{"compound": "C2H12Fe2N2O10P2", "space_group": "P21/c", "method": "r²SCAN+U+rVV10", "electrons per atom (filled shells, N 2p)": 3.9, "band centre from the valence band top (filled shells, N 2p) [eV]": -7.01, "electrons per atom (filled shells, H 1s)": 0.5, "band centre from the valence band top (filled shells, H 1s) [eV]": -6.16, "electrons per atom (filled shells, Fe 3d)": 5.6, "band centre from the valence band top (filled shells, Fe 3d) [eV]": -5.76}
{"compound": "La8Bi5Sb", "space_group": "I-4", "method": "r²SCAN+rVV10", "electrons per atom (filled shells, La 5d)": 2.1, "band centre from the Fermi level (filled shells, La 5d) [eV]": -2.05, "electrons per atom (filled shells, La 4f)": 0.1, "band centre from the Fermi level (filled shells, La 4f) [eV]": -1.66, "electrons per atom (filled shells, Bi 6s)": 1.6, "band centre from the Fermi level (filled shells, Bi 6s) [eV]": -10.94}
{"compound": "BiSc6Se2S3", "space_group": "C2/m", "method": "r2SCAN", "electrons per atom (filled shells, Bi 6s)": 1.6, "band centre from the Fermi level (filled shells, Bi 6s) [eV]": -11.54, "electrons per atom (filled shells, Bi 6p)": 3.9, "band centre from the Fermi level (filled shells, Bi 6p) [eV]": -2.78, "electrons per atom (filled shells, Sc 3d)": 2.0, "band centre from the Fermi level (filled shells, Sc 3d) [eV]": -3.13}
{"compound": "Cs2Sb2B2O7", "space_group": "P-3m1", "method": "r2SCAN", "electrons per atom (filled shells, B 2p)": 1.0, "band centre from the valence band top (filled shells, B 2p) [eV]": -5.22, "electrons per atom (filled shells, O 2p)": 5.0, "band centre from the valence band top (filled shells, O 2p) [eV]": -2.51}